## Au (110) (Fm-3m) contact to NbFeSb (110) (F-43m)
r2SCAN+rVV10 with HSE06 band edges results
remark: this method failed a lab check: a barrier's change between two metals on one substrate
Schottky barrier height for electrons: 0.717 eV
Schottky barrier height for holes: 0.539 eV

## Cu (100) (Fm-3m) contact to AgSbF₆ (110) (Ia-3)
r2SCAN+rVV10 with HSE06 band edges results
remark: this method failed a lab check: a barrier's change between two metals on one substrate
Schottky barrier height for electrons: 1.16 eV
Schottky barrier height for holes: 2.17 eV

## I4/mmm TiAl3(001) on R-3m KSmS2(10-14)
r2SCAN+rVV10 with HSE06 band edges results
remark: this method failed a lab check: a barrier's change between two metals on one substrate; 4f levels left out
Schottky barrier height for electrons: 0.684 eV
Schottky barrier height for holes: 2.41 eV

## Fe₃C (010) (Pnma) contact to BaMg₂As₂ (0001) (P-3m1)
r2SCAN+rVV10 with HSE06 band edges results
remark: this method failed a lab check: a barrier's change between two metals on one substrate
Schottky barrier height for electrons: 0.440 eV
Schottky barrier height for holes: 1.13 eV

## YbSi₂ (11-20) (P6/mmm) contact to Mg₃Sb₂ (10-11) (P-3m1)
r2SCAN+rVV10 with HSE06 band edges results
remark: this method failed a lab check: a barrier's change between two metals on one substrate
Schottky barrier height for electrons: 0.527 eV
Schottky barrier height for holes: -0.00969 eV

## Cu (110)–1L PtSe₂ interface
r2SCAN+rVV10 with HSE06 band edges results
remark: this method failed a lab check: a barrier's change between two contacts, against spectra
Schottky barrier height for electrons: 0.880 eV
Schottky barrier height for holes: 0.861 eV

## Pm-3m TaIr3(111) on Fm-3m K2Pt(111)
r2SCAN+rVV10 with HSE06 band edges results
remark: this method failed a lab check: a barrier's change between two metals on one substrate
Schottky barrier height for electrons: 0.182 eV
Schottky barrier height for holes: 1.64 eV

## a-Sc₂O₃ on GaN
r2SCAN with hybrid band edges results
remark: a learned potential made the glass; this method failed a lab check: barrier for electrons
conduction-band offset ΔEc (insulator minus the semiconductor): 1.55 eV
experimental value: the interface of GaN with Sc2O3: conduction band offset = 2.1 eV (Sc2O3's edge is the higher, plasma-enhanced MBE film, XPS)

## Sb(0001) on Sc2O3(110) (bixbyite structure)
r2SCAN+rVV10 with HSE06 band edges results
Schottky barrier height for electrons: 3.08 eV

## HfGe₂ (021) (Cmcm) contact to MgGeO₃ (110) (C2/c)
r2SCAN+rVV10 with HSE06 band edges results
remark: this method failed a lab check: a barrier's change between two metals on one substrate
Schottky barrier height for electrons: 0.462 eV
Schottky barrier height for holes: 4.12 eV

## NbSb₂ (001) (C2/m) contact to InGaN₂ (010) (Pmc2₁) [wurtzite (10-10)], fit 2
r2SCAN+rVV10 with HSE06 band edges results
remark: this method failed a lab check: a barrier's change between two metals on one substrate
Schottky barrier height for electrons: -0.00503 eV
Schottky barrier height for holes: 1.60 eV

## V₃Sn (100) (Pm-3n) contact to ScNbO₄ (010) (P2/c)
r2SCAN+rVV10 with HSE06 band edges results
remark: this method failed a lab check: a barrier's change between two metals on one substrate
Schottky barrier height for electrons: 0.921 eV
Schottky barrier height for holes: 4.21 eV